Simulation summary

According to r2SCAN-D4/SMD//B3LYP-D4 with no outer waters, [AuBr2(H2O)2]⁺ + Br⁻ ⇌ [AuBr3(H2O)] + H2O in water (remark: the same calculation in ωB97M-V/SMD missed its lab check; the method's mean absolute error on like measurements is 8.8 log units) has a log₁₀ K_bind (25 °C) of 20.3.

At the HISS level, a regular Hf-O bond near the interface of HfO2/nitrided SiO2 on Si(001) (1.1 Å into the amorphous SiO2 from interface 2, the first interface of SiO2 with HfO2, total charge 0, reaction: Hf-O + H2O → Hf-OH + H-O) (remark: one path at one site in one model; the end is hardly a minimum; not checked against measurements) shows an energy of the final state with respect to the neutral site plus free H2O of 1.97 eV.

At the transition-state theory on r2SCAN+rVV10 level, the reaction Mo(NtBu)2(NMe2)* + H2 → MoH(NtBu)2* + HNMe2 on a-Al2O3 with chemisorbed Mo(NtBu)2(NMe2) (OH: 7.2 nm⁻², bound through O, formed from Mo(NtBu)2(NMe2)2 + O-H* with HNMe2 released) (2.22 nm² cell, gas at 10 Pa) (remark: not checked against measurements; one patch of a glass that a learned potential made; the precursor's own reaction is doubtful; the slab has a lower form) shows an Ea(from adsorbed state, 250 °C) in the Arrhenius rate law of 1.29 eV, a log10 of the attempt frequency for reaction from the adsorbed state in s⁻¹ at 250 °C of 10.5, a log10 of the forward rate constant from the adsorbed state (s⁻¹) at 250 °C of -1.9, a lg(k_rev/s⁻¹), T = 250 °C of 3.7, an Arrhenius activation energy for desorption of the gaseous product at 250 °C of 1.09 eV and a log10(A_des / s⁻¹) for the gaseous product at 250 °C of 18.3.

At the RPBE//rev-vdW-DF2 level, the reaction acac* + NH3* → Hacac* + NH2* on Pt(111) (Hacac: acetylacetone (enol), acac: acetylacetonate) (remark: the barrier may be too low, as DFT didn't follow the whole path) shows an activation barrier from reactants adsorbed at infinite separation of 1.15 eV.

According to PBE0-D3(BJ), the gas-phase reaction W(OH)6 → W(OH)5 + OH has a d(W-O) to the leaving ligand in the reactant of 1.937 Å, a total WMBO to the leaving ligand of 0.82, a relaxed force constant of the dissociating bond of 312 N/m, a net Bader charge on the leaving group in the reactant of -0.58 e and an electronic dissociation energy to unrelaxed fragments of 449 kJ/mol.

According to r2SCAN meta-GGA, a Zn atom (neighbours O at 1.94, 1.94, 2.07 and 2.20 Å; nearest metal Ga at 3.12 Å; 2.19 Å from the defect) at an O vacancy (charge +1; the missing O was bonded to 3 Ga and 1 Zn; nearest metals Ga at 1.6 Å, Zn at 2.2 Å, Ga at 2.5 Å, Ga at 2.5 Å and Ga at 3.2 Å) in gallium zinc oxide (amorphous, 5 Ga per 1 Zn) (remark: a learned potential made the glass; this form is never the stable one in HSE06) has an atomic s spin population ρs in the PAW sphere of 0.002 electrons, a p-projected spin density integrated over the atomic PAW sphere of 0.002 electrons and an atomic d spin population ρd within the PAW radius of 0.006 electrons.

According to DFT (PBEsol), the band of the Si-H stretch of SiH bonded to three C (mixed with the Si-H stretch of SiH3 bonded to C; the lower in wavenumber of 2 such; 2 modes per cell) at the reacting site after the step SiH4(g) → SiH3* + H* (at two bonded surface atoms (bare Si and bare C)) on otherwise hydrogen-terminated 4H-SiC(11-20) surface (1.1 nm² cell) (remark: the product may have lower forms) has a d_avg of the bonds involved in the stretching mode of 1.506 Å.

At the rev-vdW-DF2 level, an ordered monolayer of the alkyne C6H10 (R-C≡CH → RCC* + ½ H2, R = butyl) on clean Cu(100) (5.26 molecules per nm², 2 per cell) (remark: this kind of calculation missed its lab check) shows a monolayer thickness (top atom of the uncoated surface to top atom of the molecules, excluding H) of 6.8 Å.